Computed values

[HSE06@PBE] Al₃PSbAs [Cm]: theoretical band gap Eg = 1.3 eV
[PBE+D3(BJ)] cubic Mg₂Sn, (110) surface plane, 9.5 Å film (remark: doubtful: the gap is so narrow that the bands may be crossed or inverted): theoretical Eg^dir = 0.183 eV; vs experimental value: bulk Mg2Sn (Fm-3m): smallest direct gap 1.2 eV
[PBEsol] PtAl [P4/mmm], (110) surface plane, 13.5 Å film: E_surf = 1.0 J m-2
[PBEsol] Si₄CGe₃ [Cm], (010) surface plane, 5.5 Å film: theoretical band gap Eg = 0.0 eV